Calculated properties

Crystal; Space group; Case; Theory; Result
Ni2ZrGe; P6_3/mmc, hexagonal; (0001)-oriented surface; RPBE; "energy of hydrogen adsorption with the revised Perdew–Burke–Ernzerhof (RPBE) functional -0.79 eV; energy of sulfur adsorption with the revised Perdew–Burke–Ernzerhof (RPBE) functional -3.64 eV; RPBE adsorption energy difference E_ads(H) − E_ads(S) 2.85 eV"
defect chalcopyrite mercury gallium selenide; -; neutral Va_{Ga}; r2SCAN+rVV10; net magnetic moment of the vacancy supercell relative to the pristine supercell 1 μB
SrGaAlTe4; P4/nbm; (110) surface; r2SCAN+rVV10; specific surface energy 0.5 J/m^2
Ba5Nb2O9(O2); C2/c, monoclinic; -; r2SCAN+rVV10; "shear modulus of elasticity 42 GPa; Young's modulus of elasticity 109 GPa"